Computed values

DFT-r2SCAN run on Ra₃Ga₃NbSi₂O₁₄ (P321, No. 150) finished: n(Si 3p) per atom summed over filled states = 0.9, DOS-weighted average of E − E_VBM over occupied Si 3p states = -3.72 eV, n(O 2p) per atom summed over filled states = 5.1, DOS-weighted average of E − E_VBM over occupied O 2p states = -2.00 eV
DFT-r2SCAN run on La₃Fe₂Al₃ (C2/m, No. 12) finished: n(Al 3p) per atom summed over filled states = 2.1, EF-referenced center of mass of the occupied Al 3p partial DOS = -1.83 eV
DFT-r2SCAN run on GdZnSn2 (P4/nmm) finished: n(Sn 5s) per atom summed over filled states = 1.5, EF-referenced center of mass of the occupied Sn 5s partial DOS = -7.29 eV, n(Sn 5p) per atom summed over filled states = 2.9, EF-referenced center of mass of the occupied Sn 5p partial DOS = -2.58 eV
DFT-r2SCAN run on Sc₂TiPt₃ (Immm, No. 71) finished: bulk modulus = 156 GPa
DFT-r2SCAN run on La₂Pd₂Al₃ (C2/m, No. 12) finished: lanthanum electric field gradient (Vzz) = 17.7 ×10²¹ V/m², lanthanum electric field gradient (EFG) asymmetry parameter = 0.97, La quadrupolar coupling constant CQ (absolute value) = 88.0 MHz, highest La NQR frequency = 16.9 MHz, palladium electric field gradient (Vzz) = 5.87 ×10²¹ V/m², palladium electric field gradient (EFG) asymmetry parameter = 0.59
r2SCAN+rVV10 shifted to the HSE06 gap run on VSe₂ (vanadium diselenide) (R3m, No. 160) finished: computed absorption onset relative to the band gap = 0.22 eV, optical absorption edge at 10 μm⁻¹ (direct transitions only) = 1.56 eV, coefficient of direct absorption for 589 nm light = 36 per μm, photovoltaic efficiency limit of a 0.5 μm film from direct optical transitions = 18.9 %
DFT-r2SCAN run on Ba₂InIrO₆ (Fm3̄m, No. 225) finished: highest O NQR frequency = 2.08 MHz
DFT-r2SCAN run on Sc₆AuAs₂Se₃ (C2/m, No. 12) finished: formation energy per atom = -1.58 eV atom⁻¹
DFT-r2SCAN run on Cr₄Rh₄Ir₅ (I4/m, No. 87) finished: magnitude of the Cr spin magnetic moment with spin-orbit coupling = 2.61 μ_B, magnitude of the Ir spin magnetic moment with spin-orbit coupling = 0.25 μ_B
r2SCAN+rVV10 shifted to the HSE06 gap run on C9H10CuN6O (P-1) finished: index of refraction at 589 nm along a principal axis tilted 31° from a = 1.59, real part of the refractive index at 589 nm with the electric field 14° off the b axis = 1.96, refractive index at 589 nm at 44° to the c axis = 2.35
DFT-r2SCAN run on La₄InBi (C2/c, No. 15) finished: formation energy per atom = -0.62 eV atom⁻¹
DFT-r2SCAN run on Cu₅ZnSi (Cmcm, No. 63) finished: ρλ along the worst axis = 17.5 ×10⁻¹⁶ Ω m²
DFT-r2SCAN run on Mg₅Pd₆As (Cmmm, No. 65) finished: palladium 4d density of states at the Fermi energy per eV per palladium atom = 0.23, arsenic 4s density of states at the Fermi energy per eV per arsenic atom = 0.11, arsenic 4p density of states at the Fermi energy per eV per arsenic atom = 0.55
DFT-r2SCAN run on Cu₂Ga₂TeSe₃ (C2, No. 5) finished: average Bader volume of Cu = 15.7 Å^3, average Bader volume of Ga = 15.7 Å^3, average Bader volume of Te = 35.2 Å^3, average Bader volume of Se = 29.0 Å^3
DFT-r2SCAN run on ScV4Mn5 (P4/mmm) finished: scandium 3d density of states at the Fermi energy per eV per scandium atom = 1.51, vanadium 3d density of states at the Fermi energy per eV per vanadium atom = 0.71, manganese 3d density of states at the Fermi energy per eV per manganese atom = 0.39
DFT-r2SCAN run on Bi₂Mo₂O₇(TeO₃)₂ (P1̄, No. 2) finished: n(Te 5s) per atom summed over filled states = 1.4, DOS-weighted average of E − E_VBM over occupied Te 5s states = -7.81 eV, n(Te 5p) per atom summed over filled states = 1.9, DOS-weighted average of E − E_VBM over occupied Te 5p states = -3.93 eV, n(O 2p) per atom summed over filled states = 4.9, DOS-weighted average of E − E_VBM over occupied O 2p states = -2.56 eV
DFT-r2SCAN run on AcTi4S8 (R-3m) finished: nearest-neighbour Ti–S distance = 2.43 Å, nearest-neighbour Ac–S distance = 2.93 Å
r2SCAN+rVV10 run on Y₅SiSe₅ (C2/m, No. 12) finished: elastic tensor component C46 = 0.2 GPa
r2SCAN+U+rVV10 run on RbCuSbCl₆ (P1, No. 1) finished: total magnetic moment per atom = 0.00 Bohr magnetons per atom
r2SCAN+rVV10 run on Sr4AuBi2Sb2 (C2/m) finished: elastic tensor component C46 = -6.4 GPa
DFT-HSE06 run on YBrF₂ (R3̄m, No. 166) finished: computed minimum direct band gap = 6.19 eV, computed band gap with SOC = 6.00 eV, computed direct gap Eg,dir with spin-orbit coupling included = 6.00 eV
DFT-r2SCAN run on Y2Fe3Ir2B4 (Fmmm) finished: average Bader charge of Y = 1.76 e, average Bader charge of Fe = 0.03 e, average Bader charge of Ir = -0.80 e, average Bader charge of B = -0.50 e
DFT-r2SCAN run on Hf₃IrAl₃Si₂ (P6̄2m, No. 189) finished: n(Hf 5d) per atom summed over filled states = 3.2, EF-referenced center of mass of the occupied Hf 5d partial DOS = -2.91 eV, n(Ir 5d) per atom summed over filled states = 8.1, EF-referenced center of mass of the occupied Ir 5d partial DOS = -3.86 eV, n(Al 3p) per atom summed over filled states = 2.2, EF-referenced center of mass of the occupied Al 3p partial DOS = -4.58 eV
DFT-r2SCAN run on Ca₂AgGe₃ (Fddd, No. 70) finished: Ge–Ge nearest-neighbor distance = 2.43 Å, nearest-neighbour Ag–Ge distance = 2.51 Å, nearest-neighbour Ca–Ge distance = 3.13 Å
DFT-r2SCAN run on SrMgGa (P4/nmm, No. 129) finished: strontium electric field gradient (Vzz) = 1.92 ×10²¹ V/m², strontium electric field gradient (EFG) asymmetry parameter = 0.00, Sr quadrupolar coupling constant CQ (absolute value) = 14.1 MHz, highest Sr NQR frequency = 2.36 MHz, magnesium electric field gradient (Vzz) = 0.26 ×10²¹ V/m², magnesium electric field gradient (EFG) asymmetry parameter = 0.00
r2SCAN+U+rVV10 run on CoCl₂·4H₂O (P2₁/c, No. 14) finished: conduction-band density-of-states effective mass = 34 m₀, effective conduction band density of states (300 K) = 5e+21 cm^-3, gap to the next-higher conduction band in the same spin channel = 0.00 eV, valence-band hole effective mass = 21 m₀, hole DOS mass mdh = 12 m₀, valence band effective density of states Nv at room temperature = 1.1e+21 cm^-3
DFT-r2SCAN run on LiCo5S8 (F-43m) finished: plasma frequency ωp = 1.57 eV, RMS Fermi velocity = 1.95 ×10⁵ m/s, product of resistivity and mean free path = 42.3 ×10⁻¹⁶ Ω m², spin polarisation of the current = 98 %
r2SCAN+rVV10 run on NiS₂ (nickel disulfide) (R3̄m, No. 166) finished: energy offset between the first and second valence bands = 0.42 eV
DFT-r2SCAN run on GdRh₄B₄ (P4₂/nmc, No. 137) finished: d ln M/d ln V = 0.02, bulk modulus under hydrostatic loading = 241 GPa
DFT-r2SCAN run on BaZr4(AsO4)6 (R-3) finished: bulk modulus = 48 GPa
DFT-r2SCAN run on CaAuScS3 (Cmcm) finished: conduction-band density-of-states effective mass = 0.68 m₀, effective conduction band density of states (300 K) = 1.4e+19 cm^-3, energy separation to the next conduction band = 0.29 eV, valence-band hole effective mass = 0.65 m₀, hole DOS mass mdh = 0.72 m₀, valence band effective density of states Nv at room temperature = 1.5e+19 cm^-3
DFT-r2SCAN run on Y₄RhAg₃ (P4/mmm, No. 123) finished: energy width ΔE of the hyperbolic window = 0.00 eV, interband ε2 averaged over 800–2500 nm = 23